First-principles data

The (001) face of Co2Si2Th (I4/mmm) was studied in DFT-r2SCAN (remark: on the Th side of (001), nearest to Si and Th), where its r2SCAN dissociative adsorption energy of CH4 (adjacent fragments) equals 0.16 eV.

The (001) face of Co2Si2Zr (I4/mmm) was studied in DFT-r2SCAN (remark: on the Zr side of (001), nearest to Zr), where its r2SCAN dissociative adsorption energy of CH4 (adjacent fragments) equals -0.14 eV.

Within DFT-r2SCAN, the (11-21) face of Ir2RuSn3Th3 (P-62m) (remark: on the ThIr side of (11−21), nearest to Ir and Th) is found to have a r2SCAN dissociative adsorption energy of CH4 (adjacent fragments) of 0.17 eV.

The (100) surface of ScCuSn (F-43m) was studied in DFT-r2SCAN (remark: on (100), nearest to Cu), where its r2SCAN dissociative adsorption energy of CH4 (adjacent fragments) equals -0.37 eV.

The (112) surface of TbNi2As2 (P4/nmm) was studied in DFT-r2SCAN (remark: on (112), nearest to Ni), where its r2SCAN dissociative adsorption energy of CH4 (adjacent fragments) equals 0.47 eV.

Within DFT-r2SCAN, the (112) face of IrPTh (I41md) (remark: on the Ir side of (112), nearest to Ir) is found to have a r2SCAN dissociative adsorption energy of CH4 (adjacent fragments) of -0.56 eV.

Within DFT-r2SCAN, the (10-12) face of CuPbSc (P63mc) (remark: on the Cu side of (10−12), nearest to Cu) is found to have a r2SCAN dissociative adsorption energy of CH4 (adjacent fragments) of -0.86 eV.

The (011) face of Cu2La3Ni2Zn4 (Immm) was studied in DFT-r2SCAN (remark: on (011), nearest to Cu and Ni), where its r2SCAN dissociative adsorption energy of CH4 (adjacent fragments) equals -0.28 eV.

Within DFT-r2SCAN, the (0001) face of GdIrSn (P-62m) (remark: on the Gd3Ir side of (0001), nearest to Ir) is found to have a r2SCAN dissociative adsorption energy of CH4 (adjacent fragments) of -0.98 eV.

Within DFT-r2SCAN, the (001) face of Cu2Rh2Y3Zn4 (Immm) (remark: on (001), nearest to Cu) is found to have a r2SCAN dissociative adsorption energy of CH4 (adjacent fragments) of 0.09 eV.

Within DFT-r2SCAN, the (001) face of BiNi2PbSc2 (P-4m2) (remark: on the Ni side of (001), nearest to Ni) is found to have a r2SCAN dissociative adsorption energy of CH4 (adjacent fragments) of -0.60 eV.

The (10-12) surface of Lu2CuAgPb2 (P3m1) was studied in DFT-r2SCAN (remark: on the Cu side of (10−12), nearest to Cu), where its r2SCAN dissociative adsorption energy of CH4 (adjacent fragments) equals -0.81 eV.